{"formula": "monoclinic ZrTe3", "sg": "P2_1/m, no. 11", "xc": "r2SCAN+SOC", "DOS near EF (about ±0.2 eV) [states/eV per atom]": 0.252}
{"formula": "triclinic HfSSe", "sg": "P1, no. 1", "case": "point defect As_Se (site 1 of 5), 1 of 10 replaced", "xc": "rVV10", "remark": "doubtful", "net μ_spin per cell [μB]": 0.212, "maximum local spin moment [μB]": 0.056}
{"formula": "monoclinic ordered W0.5Mo0.5S1.5Se0.5", "sg": "Cm, no. 8", "case": "nanosheet, 2L", "xc": "MACE-MPA-0+D3(BJ) (machine-learned potential)", "cleaving energy [J m⁻²]": 0.5}
{"formula": "CuIrS2", "sg": "P2/m", "case": "(100) surface, 11.8 Å film", "xc": "HSE", "E_vac − E_VBM [eV]": 4.3}